{"compound": "SnSiGe2", "space_group": "R-3m", "system": "+1.5% biaxial strain in the (0001) plane", "method": "MACE-MPA-0 (machine-learned potential)", "strain energy per atom [meV per atom]": 3.675, "half-trace of the in-plane stress tensor (compression negative) [GPa]": 1.529}
{"compound": "Li2RhAl", "space_group": "F-43m", "system": "+3.6% uniaxial strain along [110]", "method": "DFT-r2SCAN", "mass density [g/cm³]": 4.436, "nearest-neighbor distance averaged over all atoms [angstrom]": 2.560, "shortest Li–neighbor distance in the first coordination shell [angstrom]": 2.558, "d_max from Li to its first coordination shell [angstrom]": 2.635, "average strain perpendicular to the loading direction [%]": -0.819}
{"compound": "VTiSi2", "space_group": "Pmmm", "method": "MACE-MPA-0 (machine-learned potential)", "remark": "without LO-TO splitting", "highest Γ-point phonon frequency [1/cm]": 370}
{"compound": "layered perovskite La₂Ag₂Ti₃O₁₀", "system": "at 10 GPa", "method": "DFT (LDA)", "calculated Eg [eV]": 1.0}
{"compound": "Ga1 In3 Se2 Te2", "space_group": "No. 156", "method": "r²SCAN+D3(BJ)", "unit-cell parameter a [angstrom]": 4.107, "lattice parameter c [angstrom]": 34.38, "mass density [g/cm³]": 5.470, "nearest-neighbor distance averaged over all atoms [angstrom]": 2.677, "shortest In–neighbor distance in the first coordination shell [angstrom]": 2.602, "d_max from In to its first coordination shell [angstrom]": 2.801}
{"compound": "1T-TaSe₂", "system": "+2% biaxial strain in the (0001) plane, other dimensions held", "method": "optB88-vdW", "remark": "without LO-TO splitting", "highest Γ-point phonon frequency [1/cm]": 239}
{"compound": "Ge1 O4 Si1", "space_group": "No. 71", "method": "DFT-PBE", "remark": "doubtful: it includes the strain energy of another functional's geometry", "energy relative to the P4̄21m ordering [meV per atom]": 2.369}
{"compound": "Co1 Mn1 Pt1", "space_group": "No. 107", "system": "+1% biaxial strain in the (100) plane", "method": "DFT-PBEsol", "net magnetization [μB/atom]": 0.0}
{"compound": "Ge1 O6 Sn1 Zn2", "space_group": "No. 146", "system": "+1.5% biaxial strain in the (0001) plane", "method": "DFT (LDA)", "electron effective mass [m_e]": 0.20}
{"compound": "Ba1 Fe4 P4 Zr1", "space_group": "No. 12", "system": "-0.8% biaxial strain in the (100) plane", "method": "DFT-PBE", "calculated Eg [eV]": 0.0}
{"compound": "In2 N5 Sc2 Y1", "space_group": "No. 166", "system": "-0.5% biaxial strain in the (11-20) plane", "method": "DFT-PBEsol", "hole effective mass mh* harmonically averaged over directions [m_e]": 0.411, "strain energy per atom [meV per atom]": 0.853, "half-trace of the in-plane stress tensor (compression negative) [GPa]": -2.002}
{"compound": "InGaSb2", "space_group": "P3m1", "method": "PET-OMAD-S (machine-learned potential)", "Hill shear modulus [GPa]": 21.20, "isotropic Young's modulus in the Voigt–Reuss–Hill (VRH) scheme [GPa]": 54.78, "c11 [GPa]": 71.68, "c12 [GPa]": 32.04, "c13 [GPa]": 24.39, "c33 [GPa]": 90.06}